Calculated properties

With DFT-PBE, we obtain for MoTe₂ [#205] a lattice constant a of 6.762 Å, a mass density of 7.544 g/cm³, an average distance from each atom to its closest neighbor of 2.793 Å and a minimum nearest-neighbour distance of 2.793 Å. As measured, MoTe2 (P63/mmc) has a density of 7.7 g/cm³. Calculations on the (110) surface of ZrPtSi [F-43m] (10.7 Å film) with PET-OMAD-S (machine-learned potential) yield a surface energy per unit area of 2.08 J m⁻².